Simulation summary

TiDyO3Cl (space group C2/m, no. 12) was studied in DFT-r2SCAN, where its isochoric specific heat at 298 K equals 0.405 J/(g K).
Mg2HgZn2Se5 (space group I-4m2) was studied in r²SCAN+rVV10, where its isochoric specific heat at 298 K equals 0.303 J/(g K).
SnK8Sb4 (space group Fd-3m, no. 227) was studied in r²SCAN+rVV10, where its isochoric specific heat at 298 K equals 0.346 J/(g K).
Within r²SCAN+rVV10, Al2EuCl8 (space group P2/c, no. 13) is found to have an isochoric specific heat at 298 K of 0.503 J/(g K).
Within r²SCAN+U, NiBaO2 (space group Cmcm, no. 63) is found to have an isochoric specific heat at 298 K of 0.355 J/(g K).
Within DFT-r2SCAN, BiWO4F (space group C2/m) is found to have an isochoric specific heat at 298 K of 0.291 J/(g K).
PdLi2F6 (space group P42/mnm, no. 136) was studied in DFT-r2SCAN, where its isochoric specific heat at 298 K equals 0.768 J/(g K).
Within r²SCAN+U, TiInF6 (space group P-1, no. 2) is found to have an isochoric specific heat at 298 K of 0.608 J/(g K).
Within r²SCAN+U, BaSr2Fe2O6 (space group I4/mmm) is found to have an isochoric specific heat at 298 K of 0.443 J/(g K).
Ca6GeO8 (space group Fm-3m) was studied in DFT-r2SCAN, where its isochoric specific heat at 298 K equals 0.687 J/(g K).
Within DFT-r2SCAN, Ag2SrP4O12 (space group P4/nbm, no. 125) is found to have an isochoric specific heat at 298 K of 0.512 J/(g K).
NiTi2O5 (space group Cmcm) was studied in r²SCAN+U, where its isochoric specific heat at 298 K equals 0.637 J/(g K).
Within DFT-r2SCAN, YN (space group P63/mmc, no. 194) is found to have an isochoric specific heat at 298 K of 0.394 J/(g K).
Within r²SCAN+U, hexagonal Cs2NaFeF6 (space group R-3m) is found to have an isochoric specific heat at 298 K of 0.486 J/(g K).
Within r²SCAN+U, CoRhF6 (space group P-1) is found to have an isochoric specific heat at 298 K of 0.590 J/(g K).
Within DFT-r2SCAN, KSbClF3 (space group Pbca) is found to have an isochoric specific heat at 298 K of 0.530 J/(g K).
ordered Mg0.2Cd0.8Se (space group R3m, no. 160) was studied in r²SCAN+rVV10, where its isochoric specific heat at 298 K equals 0.274 J/(g K).
hexagonal PrO3H3 was studied in DFT-r2SCAN, where its isochoric specific heat at 298 K equals 0.593 J/(g K).
Ga4InAgTe8 (space group C2, no. 5) was studied in r²SCAN+rVV10, where its isochoric specific heat at 298 K equals 0.221 J/(g K).
Within r²SCAN+U, NiMgO2 (space group I41/amd, no. 141) is found to have an isochoric specific heat at 298 K of 0.666 J/(g K).
Within DFT-r2SCAN, MnBiS2Br (space group C2/m, no. 12) is found to have an isochoric specific heat at 298 K of 0.289 J/(g K).
Within r²SCAN+U, FeGeF6 (space group P-1) is found to have an isochoric specific heat at 298 K of 0.665 J/(g K).
MgH2Se2O8 (space group P21/c, no. 14) was studied in DFT-r2SCAN, where its isochoric specific heat at 298 K equals 0.663 J/(g K).
alpha-MgCl2 (space group R-3m) was studied in r²SCAN+rVV10, where its isochoric specific heat at 298 K equals 0.718 J/(g K).